Computed values

According to DFT-r2SCAN, the rubidium oxide RbO₃ (space group #140) has a magnetization M of 0.00 μB per atom.
According to r2SCAN+U, the magnesium iron tungsten oxide Mg₂FeWO₆ (space group #1) has a cell volume per atom of 10.6 Å3/atom.
According to DFT-r2SCAN, the silver iodide AgI (space group #59) has a ΔH_f of -0.29 eV per atom. As measured, AgI (phase not stated) has a formation enthalpy of -61.84 kJ/mol, or -0.3205 eV/atom (298 K).
According to r2SCAN+rVV10, ZnFe2O2F4 (space group C2/m) has a cell volume per atom of 11.0 Å3/atom.